First-principles data

## tetragonal MgMnScO4 (space group P4_3)
r²SCAN+U results
volume: 11.3 Å³ per atom

## WCu3 (space group P-3m1)
r2SCAN results
volume: 13.0 Å³ per atom

## orthorhombic ErH2(BH4) (space group Pban)
PET-OMat, harmonic, on a structure that the potential relaxed and DFT didn't results
lowest optical phonon at Γ (negative if imaginary) by a learned potential: 45 cm⁻¹
highest phonon at Γ without the LO shift by a learned potential: 2374 cm⁻¹
lowest phonon among the waves that double the cell (negative if imaginary) by a learned potential: 30 cm⁻¹
most imaginary phonon (negative, or 0 if there is none) by a learned potential: 0 cm⁻¹
top of the phonon spectrum by a learned potential: 2382 cm⁻¹
mean phonon frequency by a learned potential: 976 cm⁻¹

## tetragonal Co2NbSn (space group I4/mmm)
PBEsol results
remark: the magnetic order is undecided
net magnetic moment: 0.00 μB per atom
experiment: Co2NbSn (Fm-3m): saturation moment per atom = 0.172 μB

## trigonal InReS3 (space group P-31m)
r²SCAN+rVV10 results
largest atomic moment: 0.99 μB
magnetisation: 0.13 T
size of the spin polarisation at Fermi level: 63 %
lead of parallel spins over the best other order: 28 meV per magnetic atom

## cubic TaVFe4 (space group F-43m)
r2SCAN results
net magnetic moment: 0.94 μB per atom

## trigonal YCoTiI7 (space group P-3)
r²SCAN+U+rVV10 results
volume: 36.2 Å³ per atom

## ScFeGe (space group P-62m)
r2SCAN results
net magnetic moment: 0.00 μB per atom